DFT results

According to PBEsol, ordered In0.4Al0.6As [Imm2] has a lattice constant a of 4.129 angstrom, a length of lattice vector b of 20.63 angstrom and a c of 5.833 angstrom.

According to PBEsol, a silicon-on-antimony substitution in rock salt YSb (1 of 16 replaced) has a lattice constant a of 6.098 angstrom, an average distance from the dopant site to its 6 nearest neighbors of 2.940 angstrom and a volumetric strain based on volume per atom of -1.076 %.